DFT results

According to DFT-r2SCAN, V substituting for Si at the C-core basal-plane 30° Shockley partial in hexagonal silicon carbide (P6<sub>3</sub>mc) (4H polytype, Burgers vector 1/3⟨1-100⟩, line along ⟨11-20⟩, glide plane (0001), core structure: glide set, with its core atoms paired along the line, one defect per 12.3 Å of line) has a distance from V to its nearest atom (at the core, charge 0) of 2 Å, a Löwdin charge of V (at the core, charge 0) of 1.14 e, a Hirshfeld moment of V (at the core, charge 0) of 0.92 μB, a distance of its best site from the core's centre (charge 0) of 1.5 Å and an excess Voronoi volume of its best site in the clean core (charge 0) of 11.6 %.